Simulation summary

According to rev-vdW-DF2, solid Ru(C5H4Me)(CO)2Cl (4 formula units per primitive cell of the P21/c molecular crystal) (remark: this method missed its lab check on differences between like compounds; this functional's sublimation energies depend on the pseudopotentials) has an E_sub (no ZPE or thermal corrections) of 103.3 kJ/mol, an enthalpy of sublimation at 298 K of 98.0 kJ/mol, a cohesive energy of the crystal relative to unrelaxed molecules of 104.6 kJ/mol and a negative of the intramolecular strain energy in the crystal of -1.4 kJ/mol.
At the ωB97X-D3(BJ) level, the gas-phase reaction Si(CH3)2(N(CH3)2)2 + SiF(OSiH3)3 → SiF(CH3)2(N(CH3)2) + Si(OSiH3)3(N(CH3)2) (second reactant: a molecular model of a fluoride; surface modeled: silica) shows a change in entropy from reactants to products at 298 K and 1 bar of 13.8 J/(mol K) and a ZPE contribution to the enthalpy of reaction of 0.6 kJ/mol.
According to BEEF-vdW on rev-vdW-DF2 geometries, an ordered monolayer of the thiol C12H23F3S (R-SH → RS* + ½ H2, R = 12,12,12-trifluorododecyl) on bare Cu(100) (4.51 molecules per nm², 2 per cell) (remark: not checked against measurements; without the metal adatoms that real thiolates bind) has a SAM formation energy per molecule vs the unfunctionalized surface and gas-phase precursor (negative if exothermic) of -1.94 eV.
At the r2SCAN with HSE06 band edges level, Ir incorporated on the Zn sublattice (Ir_{Zn}) in GaInZnO₄ [R3m, no. 160] (remark: an unsure finite-size correction) shows a zero-phonon line for electron capture in charge state +3 of 1.69 eV, a reorganisation energy λ for electron capture by a centre of charge +3 of 1.00 eV, a mean phonon energy of the q → q − 1 electron-capture transition with q = +3 of 64 meV, a lower-bound Huang-Rhys factor for capture of an electron by the defect with charge +3 of 15.7, a configuration-coordinate crossing-point barrier for electron capture by the +3 charge state of 0.12 eV and a luminescence band width at 300 K for capture of an electron by the defect with charge +3 of 0.65 eV.
According to HSE06, interstitial hydrogen close to the interface of SiO₂ with the (11̄00) face of 4H-SiC (0.9 Å from interface 1 in a-SiO₂, bonded to 1 O for q = +1 and to 1 O for q = -1) (remark: one site in one model; the H stays a proton, with its electrons on the stack's own atoms; this method missed its lab check) has an isotropic C1̄3 hyperfine parameter of the atom with the largest spin population, charge 0 of 114.4 MHz.
At the r2SCAN level, 3C-SiC:As (F-43m, [As] = 1.5×10²¹ cm⁻³, 3.12% of Si sites) (periodic dopants in the neutral charge state, lattice vectors of the r2SCAN-relaxed undoped host) (remark: not checked against measurements) shows a change in the Fermi level's height above the CBM on including SOC (rigid bands of the undoped host filled with as many electrons) of 0.000 eV.
According to ωB97M-V//ωB97X-D3(BJ), gaseous SiEtF3 (name: ethyltrifluorosilane) (remark: not checked against measurements) has a vertical ionisation energy (VIE) of 12.00 eV and an adiabatic ionization potential of 10.80 eV.
According to optB88-vdW//r2SCAN+rVV10, the reaction Hf(OiPr)4 → C12H27HfO4* + H* (by C-H scission; Hf(OiPr)4 = tetraisopropoxohafnium) on Ru(0001) (clean surface) (slab cell with a surface area of 1.57 nm²) (remark: not checked against measurements) has a reaction energy with the products still adsorbed, referenced to the separated reactants of -2.91 eV.
At the HSE06 level, an interstitial H atom (Hᵢ) in zinc blende AlP [F4̄3m, no. 216] (net charge +1 e) shows a dNN(H–P) of 1.42 angstrom, a dNN(H–Al) of 1.88 angstrom, a distance between H and its 2nd closest neighboring Al atom of 2.89 angstrom, a 2nd to 3rd shortest H–P interatomic distance of 3.06 angstrom and a H–Al distance (3rd to 4th nearest Al atoms) of 3.09 angstrom.
According to LDA, polar Pca2₁ ZrO₂ containing Y on 12.5% of cation sites together with compensating O-site vacancies on 3.12% of O sites (zero stress, one Zr₂₈Y₄O₆₂ special quasirandom structure (SQS)) (remark: not checked against measurements; a more distorted form of the stress-free polar phase is lower) has a bulk modulus (Voigt–Reuss–Hill average) of 217 GPa and a GH of 88 GPa.
According to rev-vdW-DF2, solid Mo(C9H14Si)2 (C9H14Si has SMILES C[Si](C)(C)c1ccccc1) (molecular crystal, space group P212121, 4 formula units per primitive cell, hypothetical packing copied from the Cr analogue) has a crystal density of 1.426 g/cc, a shortest unit-cell edge of 6.351 angstrom, an intermediate lattice parameter of 16.884 angstrom and a longest lattice parameter of 17.227 angstrom.
According to r2SCAN, a Ga–H defect pair (Ga_{In}–Hᵢ) in bixbyite In₂O₃ [Ia3̄, no. 206] (charge +1, C1 symmetry, local vibrational mode: the highest of 4, mainly a stretch of O-H) (remark: rough, as the stretch pulls hard on its neighbours) has a Δω_harm (H→D at the defect) of -919.2 1/cm, a harmonic H/D frequency ratio with the defect's H replaced by D of 1.374 and a change in harmonic vibrational frequency on ¹⁸O labelling of one ¹⁶O lying 0.98 Å from the H of the defect of -10.8 1/cm.
According to r2SCAN-D4//ωB97X-D3(BJ), the gas-phase dissociative ionization e⁻ + B(OH2) → B + H2O⁺ + 2 e⁻ (remark: not checked against measurements; the neutral has a lower form) has a 0 K thermochemical limit for the reaction of 12.73 eV.
According to transition-state theory on HSE06-D3(BJ)//r2SCAN+rVV10 with a ωB97M-V cluster correction, the reaction O-MoCl4* + H2O → O-MoCl3(OH)* + HCl (co-reactant's ligand exchange; following O-H* + MoCl5 → O-MoCl4* + HCl; the grafted Mo is bonded to one O of the surface) on α-cristobalite SiO₂(101) surface with a single-silanol density of 4.9 nm⁻² (lateral cell area of 1.63 nm²) (remark: r2SCAN+rVV10 missed its lab check on barriers; a lower path may exist; the products lie above the transition state) has a log10 of the rate constant in s⁻¹ from the adsorbed state at 400 °C of 5.4.
According to HSE06 on r2SCAN geometries, a Ga atom (bonded to 4 O at 1.83 to 1.92 Å) in amorphous 2:1:1 indium-gallium-zinc oxide (no defects, quench #7) (remark: such values missed their lab check; a learned potential made the glass) has a ⁷¹Ga quadrupole coupling C_Q (eQV_zz/h) of 24.5 MHz.
At the r2SCAN+rVV10//rev-vdW-DF2 level, the reaction iPr-amd* → CH3CH(CH3)NC(CH2)NCH(CH3)CH3* + H* on Si-terminated CoSi2(111) (iPr-amd: N,N'-diisopropylacetamidinate) (remark: the same calculation in rev-vdW-DF2 missed its lab check) shows a reaction barrier measured from the adsorbed reactant of 0.72 eV.
According to r2SCAN, a Ga atom (bonded to 4 O; to 5 O without the defect; 2.69 Å from the defect) at an O vacancy holding one H (charge -1; as H on metal; the missing O was bonded to 2 In and 2 Zn; nearest metals Zn at 2.0 Å, In at 2.1 Å, In at 2.3 Å, Zn at 2.4 Å and Ga at 2.7 Å) in amorphous 2:1:2 indium-gallium-zinc oxide (remark: not checked against measurements; a learned potential made the glass; it may ionize in a larger cell; metals trap two of the electrons, and in HSE06 such forms are almost never as stable as charge +1; without the cell's charged background, about 0.2 eV higher per unit of positive charge; with the core hole its sign may differ) has a Ga 1s BE shift (initial state only) vs. mean Ga BE of the defect-free film of 0.18 eV and an initial-state Ga 1s core-level binding energy shift relative to the same atom in the defect-free structure of 0.20 eV.
At the PBE0-D3(BJ)//ωB97X-D3(BJ) level, the gas-phase dissociative electron attachment e⁻ + MoO2(Me-amd)2 → MoO2(Me-amd)⁻ + Me-amd (Me-amd: N,N'-dimethylacetamidinato) (remark: not checked against measurements) shows a 0 K thermochemical limit for the reaction of 1.76 eV.
According to dielectric-dependent range-separated hybrid r2SCAN, free-standing 2H-WTe₂ monolayer with Zr at the W site (remark: such values missed their lab check) has a charge-state transition level (-/2-) referenced to the VBM of 1.45 eV, a charge-state transition level (-/2-) under the CBM of 0.45 eV and a charge-state transition energy E(-1/-2) on the absolute vacuum scale of -3.75 eV.
At the B2GP-PLYP-D3(BJ)//ωB97X-D3(BJ) level, dissociative electron capture by gaseous PtCl₄ to give PtCl₃ + Cl⁻ (remark: not checked against measurements) shows a 0 K thermochemical limit for the reaction of -1.57 eV.
At the r2SCAN+rVV10 level, the reaction GeH3Cl(g) → GeH3* + Cl* (dissociative adsorption) at the two atoms of one dimer (bare Si and bare Si) on otherwise H-covered Si(001)-2×1 (2.36 nm² cell) shows a ZPVE correction to ΔE‡ referenced to the adsorbed reactants of -0.01 eV, a zero-point vibrational energy (ZPVE) correction to the transition state energy with respect to the isolated reactants of 0.01 eV, a ZPE correction to E_ads (before reaction) of 0.02 eV and a zero-point correction to the reaction energy (from the separated reactants to the product) of 0.02 eV.
According to ωB97M-V/SMD//B3LYP-D4 with no outer waters, the aqueous conversion of [Ag(C2H7NO)(H2O)]⁺ (distorted T-shaped, singlet, ligand bound by 1 alcohol OH and 1 amine N, protonated at coordinated alcohol O) to [Ag(C2H7NO)(H2O)]⁺ (linear, singlet, ligand bound by 1 amine N, protonated at alcohol O) (ligand, in any protonation state: ethanolamine) (remark: not checked against measurements) has a standard Gibbs energy change at 25 °C of 3.1 kJ/mol.
According to r2SCAN, an Al–H defect pair (Al_{Hf}–Hᵢ) in ZrHfO₄ [Pc, no. 7] (polar orthorhombic phase, Hf and Zr in alternate (001) planes, charge 0, C1 symmetry, local vibrational mode: the 2nd highest of 2, a bend or wag of H across its bond to O) has a fraction of the mode's kinetic energy localized on the defect's H atom of 0.94 and a fractional contribution to the kinetic energy of the mode from one oxygen atom located 0.98 Å from the defect hydrogen of 0.03.
According to rev-vdW-DF2, the reaction Mo((CH3)3CN)2* → Mo((CH3)3CN)* + (CH3)3CN* on Si-terminated tetragonal MoSi2(112) (remark: this method missed its lab check; the saddle has no imaginary mode on a rigid slab; a much lower path may exist) has a reaction barrier measured from the adsorbed reactant of 1.24 eV.
At the RPBE ΔSCF on r2SCAN+rVV10 geometries level, a surface Ti atom (bonded to 8 Si, and to Cl of the adsorbate; 0.1 Å above the adsorbate-free surface's top heavy atom; one of 2 alike) beside reacted SiH2Cl2 (split into SiH2 (on Si and Ti) and 2 × Cl (on Ti)) on bare C54-TiSi2(001) (coverage 0.64 per nm²) (remark: its lab check passed, but had no case like this; the thin slab distorts; the surface is metastable, as it has a lower form; other products may be lower) shows a XPS chemical shift of Ti 2p3/2 from the substrate component of 0.82 eV.
According to r2SCAN, polar orthorhombic (Pca21) HfO2 with Sn on 6.25% of the cation sites and uncompensated vacancies on 1.56% of the O sites (stress-free, one quasi-random Hf30Sn2O63 cell) (remark: not checked against measurements) has a mean static relative permittivity at constant strain of 22.2, a one third of the trace of the optical dielectric tensor of 4.80, a static dielectric tensor component ε11 at fixed strain, with 1 along the long axis a of 19.5, a static dielectric constant along b at fixed strain of 23.7 and a low-frequency dielectric constant along [001], the polar axis, at constant strain of 23.4.
According to rev-vdW-DF2, a single O_Al defect 5.7 Å beneath the Al-terminated NiAl(100) surface (O does not stay on-site when relaxed) (remark: this method missed its lab check on pure metals; the clean slab may be magnetic) has a formation energy of substitutional O on the Al site relative to H₂O(g) − H₂(g) and Al(s) of 3.58 eV.
According to transition-state theory on r2SCAN+rVV10 (no better than guessing on published processes), the initial uptake of (ethylcyclopentadienyl)(pyrrolyl)ruthenium with no inhibitor on amorphous Si₃N₄ with 4.3 NH₂ and 4.3 NH per 100 Å² versus amorphous SiO₂ with 4.1 OH per 100 Å² (precursor gas at 10 Pa) (remark: this method missed its lab check on sticking probabilities; first steps on ideal surfaces, not a film's selectivity; one patch of a glass that a learned potential made; the limits are for a further step that takes 1 s or no time; the slab has a lower form; this approach missed its lab check on selectivity; uptake on SiO2 is rough) has a log₁₀ of uptake rate on Si₃N₄ over SiO₂ (lower limit, 150 °C) of -18.4 and an upper estimate of the log10 relative uptake rate, Si₃N₄ versus SiO₂, at 150 °C of -11.3.
According to LDA, tetragonal (P42/nmc) ZrO2 with uncompensated vacancies on 1.56% of the O sites (clamped to the polar phase's (111) plane at -2% biaxial strain, in its own lowest orientation, Zr32O63 cell) (remark: the same calculation in r2SCAN+rVV10 missed its lab check) has a mean static relative permittivity at constant strain of 40.4, a clamped static out-of-plane κ for a fourfold axis about 55° to the film normal of 51.8, a lowest principal low-frequency permittivity at constant strain, electronic plus ionic of 20.3, an intermediate principal static κ at fixed strain of 37.0 and a largest eigenvalue of the static dielectric tensor at fixed strain of 63.7.
At the HSE06-D3//r2SCAN+rVV10 level, NF3 adsorbed on hydroxylated monoclinic ZrO2(-111), with 4.5 bridging OH per nm² (coverage 0.75 per nm², reacted: split into NO (with O from the surface, unbound) and 3 × F (on Zr), 3 F-N bonds opened) (remark: not checked against measurements; other products may be lower) shows an E_ads for reactive adsorption from the gas phase (negative if exothermic) of -5.25 eV.
According to r2SCAN+rVV10, the reaction Cl* + SiMe3* → SiMe3Cl (ligand's removal by a reducing agent's fragment; following SiMe3Cl → SiMe3* + Cl*; the grafted Si is bonded to three Mo of the surface) on bare Mo(110) (1.12 nm² cell) (remark: not checked against measurements) has a ΔE_rxn (separated products) of 2.65 eV, a surface reaction energy excluding product desorption of 1.87 eV and an energy of desorption of the gaseous product of 0.78 eV.
At the HSE06 on r2SCAN geometries level, a Ga atom (neighbours O at 1.86, 1.87, 1.88, 1.94 and 2.35 Å; nearest metal Ga at 3.10 Å; 2.8 Å from the defect) at interstitial H (charge 0; as H on metal; nearest metals Ga at 2.0 Å, Ga at 2.7 Å, Ga at 2.8 Å, Ga at 3.0 Å and Ga at 3.1 Å) in indium gallium oxide (amorphous, 1 In per 2 Ga) (remark: a learned potential made the glass; this form is never the stable one in HSE06) shows a s-like net spin within the atom's PAW radius of -0.001 electrons, a p-projected spin density integrated over the atomic PAW sphere of -0.001 electrons and an on-site d spin population (PAW sphere) of -0.001 electrons.